Computed values

2H-WTe₂, W(Te)⁰ defect, 24-atom cell
functional: r²SCAN+rVV10
mean outward shift of the defect site's first shell of neighbours: -0.262 Å
largest shift of a host atom: 0.270 Å

Pt4AgTe8 [I-4m2], P substituting for Te (4-fold site), 1 in 16
functional: GGA-PBEsol
density of states within about 0.4 eV of the Fermi level: 0.377 states/eV per atom

orthorhombic CaPbO₃ (001) surface, 8.5 Å film
functional: GGA-PBEsol
ionization energy: 6.04 eV

cubic Li2 Na1 Sb1 [Fm3̄m, No. 225]
functional: HSE
volume: 19.6 Å³/atom